Calculated properties

revPBE0 predicts that monoclinic Zn2Hg4Se3Te3 (#6) has a calculated widest DOS gap near the Fermi level EF of 0.727 eV and a calculated ε(lowest unoccupied) − ε(highest occupied) of 0.727 eV.

MACE-MPA-0 (machine-learned potential) predicts that tetragonal ZrRbKCl4Br2 (#82) has a mean atomic volume of 34.0 Å³ per atom.

GGA-PBEsol gives monoclinic HfTlS2Cl (#11) a bulk elastic modulus of 29 GPa.

r²SCAN predicts that a neutral Va(N) center (site 4 of 6) in trigonal NbTi4ZrN6 (#156) (48-atom simulation cell) (remark: doubtful: the cells may differ in a second way, such as a distortion that only some of them made, so their differences needn't come from the stated change) has a D(E) averaged from about 0.4 eV below to about 0.4 eV above EF of 0.396 states/eV per atom.

TM gives a neutral Va(Zr) center (site 3 of 3) in monoclinic Zr2S3 (#12) (S-rich limit, 30-atom supercell) (remark: doubtful: it includes the strain energy of another functional's geometry) a formation enthalpy of -1.34 eV.

r2SCAN+rVV10 gives a Ni(Mg) center (site 1 of 2) in clinoenstatite-type magnesium metagermanate (1 in every 8 substituted) a total spin moment ms of the cell of 2 μB and a largest atomic spin magnetic moment of 1.690 μB.

DD-RSH-CAM+SOC predicts that orthorhombic ZrCu3NaSe2S2 (#35) has a calculated E_gap of 3.30 eV.

TM gives a (10-10) film of Mg5Cu (about 9 Å thick ({11-20} on the underlying hexagonal axes), with In for the outermost Mg) a work function of 4.05 eV.

HISS predicts that the monoclinic Al4InP2As3(0 1 0) surface (#8) (t_film = 8.0 Å) has a calculated direct band gap of 2.433 eV.

optPBE-vdW gives a neutral Va(Yb) center in cubic HgYb (#221) (32-atom simulation cell) (remark: doubtful) a D(E) averaged from about 0.4 eV below to about 0.4 eV above EF of 0.575 states/eV per atom.

AM05 gives an Ir(Ta) center in rhombohedral TaLaBa2O6 (#148) (1 in every 4 substituted) a total spin moment ms of the cell of 1.998 μB and a largest atomic spin magnetic moment of 1.117 μB.

GGA-PBEsol predicts that a (110) film of tin (roughly 8 Å in thickness, outermost Sn sites occupied by Bi) has a D(E) averaged from about 0.2 eV below to about 0.2 eV above EF of 0.467 states/eV per atom.

r²SCAN predicts that Be substituting for Mg in antifluorite Mg2Ge (Fm-3m) (1 in 32) has a unit cell dimension a of 6.341 Å, a ⟨d⟩ from the doped site to its 4 NNs of 2.627 Å and a relative change in volume per atom of -1.214 %.

HSE predicts that the (11-20) surface of LaZnAsN (P63mc) (6.0 Å film) has a D(E) averaged from about 0.2 eV below to about 0.2 eV above EF of 0.743 states/eV per atom.

LDA predicts that the tetragonal Sn2Co4YGe4(0 0 1) surface (#121) (t_film = 12.5 Å) has a work function of 4.85 eV.

PET-MAD-S 1.6 (machine-learned potential) gives Sc4Au3In (R-3m) a frequency of the lowest Γ-point optical mode (negative values denote imaginary frequencies) of 26.61 cm⁻¹.

GGA-PBEsol predicts that a (100) film of InPd2Y2 (roughly 8 Å in thickness, outermost Pd sites occupied by Cu) has a work function of 3.34 eV.

MS-PBEl gives a Lu(Hf) center in tetragonal Hf2Ba3O7 (#139) (1 in every 4 substituted) a largest atomic spin magnetic moment of 0.233 μB.

EAM (force field) gives the tetragonal PdPt2(1 1 0) surface (#139) (t_film = 9.8 Å) a surface energy per unit area of 2.09 J/m^2.

GGA-PBEsol predicts that the orthorhombic In3Se2(1 0 0) surface (#43) (t_film = 6.1 Å) has a surface energy per unit area of 0.30 J/m^2.

AM05 gives B20 AlPd a D(E) averaged from about 0.4 eV below to about 0.4 eV above EF of 0.275 states/eV per atom.

TASK gives trigonal zinc perrhenate (#164) (remark: doubtful) an effective mass of electrons of 4.10 m₀.

r²SCAN gives a Li(Fe) center (15-fold site) in xifengite (Fe5Si3) (1 in every 20 substituted) a D(E) averaged from about 0.4 eV below to about 0.4 eV above EF of 0.633 states/eV per atom, a spin polarization near the Fermi level of -57.13 %, a total spin moment ms of the cell of 35.04 μB and a largest atomic spin magnetic moment of 2.380 μB.

optB88-vdW gives the monoclinic zirconium ditelluride(0 1 0) surface (#12) (t_film = 11.6 Å) (remark: doubtful: it includes the strain energy of another functional's geometry) a surface energy per unit area of 0.90 J/m^2.

r²SCAN predicts that the tetragonal SnAg4Sb(1 1 0) surface (#123) (t_film = 7.8 Å) has a surface energy per unit area of 0.41 J/m^2.

r²SCAN gives the (11-20) surface of alpha-MoB2 (P6/mmm) (7.5 Å film) an average distance from each atom to its closest neighbor of 1.940 Å, a geometric slab thickness excluding atomic radii of 6.159 Å and a closest atom–atom distance of 1.684 Å.

r²SCAN gives orthorhombic Pd11Mn (#71) (remark: not the ground state) a unit cell dimension a of 3.906 Å, a b-axis length of 7.828 Å and a c-axis lattice parameter of 11.72 Å.

r2SCAN+SOC predicts that a sheet of HfTi2Te6 (P-31m) (4 layers) has a work function of 4.91 eV.

r2SCAN+D3(BJ)-ATM gives the orthorhombic OsCsNO3(0 1 0) surface (#62) (t_film = 7.3 Å) an ionization energy of 7.31 eV.

GFN1-xTB (tight binding) gives monoclinic WMo3SeS7 (#8) a calculated E_gap of 1.52 eV.

r2SCAN+SOC predicts that a neutral Va(Zr) center (site 1 of 3) in monoclinic Nb4Zr3N7 (#8) (42-atom supercell, elemental reference states) (remark: doubtful: it includes the strain energy of another functional's geometry) has a formation enthalpy of 2.15 eV.

HISS predicts that the trigonal FeSrO6I(11-20) surface (#149) (t_film = 7.8 Å) (remark: not the ground state; doubtful: it includes the strain energy of another functional's geometry) has a surface energy per unit area of 1.78 J/m^2.